{"compound": "HgCd3S2Te2", "space_group": "P3m1", "method": "DFT (PBEsol)", "atomic volume [Å^3/atom]": 29}
{"compound": "KNa4CuO2Se", "space_group": "P4/mmm", "system": "-1.5% strain applied along the [001] axis", "method": "DFT (PBEsol)", "atomic volume [Å^3/atom]": 20}
{"compound": "W4MoC5", "space_group": "Amm2", "method": "DFT (r2SCAN)", "atomic volume [Å^3/atom]": 10}
{"compound": "Ca5NbO6", "space_group": "C2/m", "method": "SevenNet-l3i5 (machine-learned potential)", "atomic volume [Å^3/atom]": 14}